Calculated properties

A Zn atom (bonded to 3 O and 1 H; to 4 O without the defect; 1.72 Å from the defect) at interstitial H (charge -1; as H on metal; nearest metals Zn at 1.6 Å, Zn at 1.7 Å, Zn at 3.1 Å, Zn at 3.5 Å and Ga at 3.5 Å) in amorphous gallium zinc oxide with an atomic Ga:Zn ratio of 1:5 was studied in HSE06 on r²SCAN geometries (remark: such values missed their lab check; a learned potential made the glass; usually not the lowest form at this charge; includes a lasting rearrangement of the glass), where its ⁶⁷Zn NMR quadrupolar coupling parameter C_Q equals 25.9 MHz.